First-principles data

With r2SCAN meta-GGA, we obtain for Mg on Ga's site next to a vacancy of Ga in beta-Ga2O3 in C2/m (on the Ga site with 4 O neighbours at a mean 1.84 Å and the Ga site with 6 O neighbours at a mean 2.00 Å, net spin 2 μB at charge -2 and 1 μB at charge -3, in a metastable form at charge -3) (remark: the pair isn't bound at some charges; its two charges lie on unlike sites; such energies were too low in their lab check) a vertical emission energy for radiative electron capture at charge state -2 of 0.27 eV and a vertical defect-to-conduction-band transition energy, initial charge -3 of 2.20 eV.
With HSE06 on r²SCAN geometries, we obtain for a Zn atom (neighbours O at 1.90, 1.90 and 1.91 Å; nearest metal Zn at 2.74 Å; 2.08 Å from the defect) at an O vacancy (charge +2; the missing O was bonded to 4 Zn; nearest metals Zn at 2.0 Å, Zn at 2.1 Å, Zn at 2.3 Å, Zn at 2.5 Å and Zn at 3.3 Å) in amorphous In-Zn-O with In:Zn = 1:5 (remark: such values missed their lab check; a learned potential made the glass; includes a lasting rearrangement of the glass) a C_Q (e²qQ/h) of ⁶⁷Zn of 52.8 MHz and an asymmetry parameter of the nuclear quadrupole interaction of 0.07.
With r²SCAN-D4/SMD//B3LYP-D4, we obtain for the aqueous cleavage of the Si-O bond of Si(CH3)(OH)2-OSiH3 (a cluster model of a low-k organosilicate) by H3PO4 (4 further explicit waters, etchant at 1 mol/L, an alternative to the lowest path found, associative path) (remark: this method missed its lab check) a Gibbs free energy barrier at 25 °C (largest rise from the reactants or any preceding minimum) of 73.3 kJ mol⁻¹.
With RPBE on rescaled r²SCAN geometries, we obtain for a suspended 0.47 nm diameter [100]-oriented nanowire of Al3Hf in I4/mmm, #139 (D022 structure, 4 atoms per repeat, as Al3Hf, 300 K, current along the wire) (remark: not checked against measurements; functionals differ widely on its moments; another spin state competes) a ballistic electrical conductance for a chemical potential shift of -0.2 eV of 3.89 G₀, a ballistic electrical conductance for a chemical potential shift of -0.1 eV of 3.90 G₀, a ballistic electrical conductance for a chemical potential shift of +0.1 eV of 2.78 G₀ and a ballistic electrical conductance for a chemical potential shift of +0.2 eV of 2.02 G₀.
With HSE06 hybrid DFT, we obtain for lanthanum-site germanium complexed with lanthanum-site germanium in hexagonal La2O3 in P-3m1, #164 (in its lowest form at each charge) (remark: not checked against measurements) a relaxation volume of the defect with charge 0 of -3.8 Å³, a slope of the defect formation energy versus biaxial strain in the (001) plane (tensile positive) for charge state 0 of 292 meV/%, a dE_f/dε for uniaxial stress ∥ [100] (ε > 0 in tension, q = 0, min. over orientations) of 20 meV/% and a strain derivative of the defect formation energy for uniaxial stress along [100] (tensile strain positive), charge state 0, maximum over defect orientations of 64 meV/%.
With B3LYP-D4/C-PCM with 12 explicit outer waters, we obtain for [RuO2(C3H3O4)(OH)(H2O)] in aqueous solution (trigonal bipyramidal, triplet, ligand bound by 1 carboxyl O, protonated at carboxyl O; ligand, in any protonation state: malonate) an avg. d(Ru–O_carboxyl) of 2.023 angstrom, an average Ru–O(oxo) bond length of 1.716 angstrom, a mean bond length ⟨Ru–OH⟩ of 1.837 angstrom, an average Ru–Ow bond distance of 2.075 angstrom, a number of solute–H···OH₂ hydrogen bonds to the outer waters of 3 and a number of hydrogen bonds donated to the solute by outer-shell water molecules of 4.
With PBEsol on r²SCAN geometries, we obtain for vacancy-mediated migration of sodium in VN in P-6m2, #187 (on V's site, paired with a vacancy of V) (remark: not checked against measurements; a structure wasn't relaxed in its final electronic state; activation energies built on it missed their lab check) an in-plane migration barrier, (001) plane of 2.74 eV, an upper bound on the migration barrier for three-dimensional diffusion of 3.11 eV and a maximum saddle-point energy of the dopant-moving jumps, with the lowest dopant–vacancy pair as zero of 0.53 eV.
Calculations on a hydrogen interstitial complexed with a lattice vacancy in α-Ge (at the measured lattice, charge -2, spin 1/2, about Cs symmetry, nucleus: Ge with 4 Ge at 2.45 to 2.46 Å, 4.31 Å from the atom with the most spin, mean of 2 alike) with HSE06 hybrid DFT (remark: probably depends on the cell's size; sensitive to the k-mesh; the isotropic part lacks core polarization) yield a germanium-73 hyperfine tensor eigenvalue closest to zero of -2.93 MHz, a ⁷³Ge hyperfine principal value A2 (ordered by magnitude) of -2.99 MHz and a principal ⁷³Ge HFCC of greatest magnitude of -6.11 MHz.